Computed values

HSE06 predicts that a substitutional aluminum impurity at the tin site (AlSn) in NaSn2(PO4)3 (space group R-3c) (remark: further charges may be stable) has a (-/0) level relative to the valence band maximum of 0.75 eV and a (-/0) level's depth below the conduction band minimum of 4.61 eV. HSE06 predicts that a (0 0 1)-oriented surface of usovite (Ba2CaMgAl2F14) (F-terminated, with F and BaAlF beneath, from the bulk band edges) has an ionisation energy of 10.17 eV. HSE06 gives the sulfur vacancy (VS) in InAsS4 (space group I-4) a (+/2+) level relative to the valence band maximum of 0.59 eV, a (+/2+) level's depth below the conduction band minimum of 2.35 eV, a (0/+) level relative to the valence band maximum of 0.67 eV, a (0/+) level's depth below the conduction band minimum of 2.27 eV, a (-/0) level relative to the valence band maximum of 2.30 eV and a (-/0) level's depth below the conduction band minimum of 0.64 eV. r2SCAN with HSE06 band edges predicts that the gallium vacancy (VGa) in MgGa2SiAs4 (space group I-42m) (in the growth that favours it most) (remark: further charges may be stable) has a formation energy for EF in the middle of the band gap of 2.41 eV. HSE06 gives beryllium diffusing interstitially in zinc-blende aluminum arsenide (+2 charge state) a migration energy barrier for 3D percolation of 0.96 eV. HSE06 predicts that a substitutional magnesium impurity at the silicon site next to a substitutional phosphorus impurity at the silicon site (MgSi–PSi) in α-quartz silica (space group P3221) (remark: the host may rearrange around Mg_Si–P_Si(+2); the host may rearrange around Mg_Si(+1); a lower state of Mg_Si(+1) may be missing) has a binding energy of the complex (positive means attraction) for Mg_Si^{•} + P_Si^{•} → (Mg_Si-P_Si)^{••} of 0.50 eV. r2SCAN+rVV10 with HSE06 band edges predicts that a substitutional silicon impurity at the gallium site (SiGa) in GaPoBr (space group P21/c) has a (0/+) level relative to the valence band maximum of 1.51 eV, a (0/+) level's depth below the conduction band minimum of 0.68 eV, a (-/0) level relative to the valence band maximum of 1.77 eV and a (-/0) level's depth below the conduction band minimum of 0.42 eV. r2SCAN gives Ti5TaC5 (2 0 -1) (space group C2/m) (Ti3C2-terminated, with Ti beneath) an electron work function of 3.88 eV. r2SCAN+rVV10 predicts that BaPbI (space group R-3m) has an exfoliation energy per unit area of 10.5 meV/Å^2, an exfoliation energy of 37 meV atom⁻¹, a Φ_monolayer of 4.68 eV, an overall nucleus-to-nucleus thickness of the 2D sheet of 9.22 Å and a strain ε of the layer when freed from the bulk of -0.4 %. r2SCAN gives a dilute Cu solute in AlB2-type MnB2 (space group P6/mmm) (remark: it replaces Mn; with a chemical potential of -0.86 eV for the replaced atom) a solution energy E_sol (elemental solute reference) of 1.68 eV. r2SCAN+rVV10 with HSE06 band edges predicts that Ni on Li's site in LiInSe2 (space group Pna21) (remark: further charges may be stable) has a free-to-bound emission linewidth at room temperature (hole capture in charge state 0) of 0.26 eV. r2SCAN gives Ca2CrN3 (1 1 0) (space group P-1) (Ca-terminated, with N beneath, from the bulk band edges) an ionisation energy of 1.92 eV.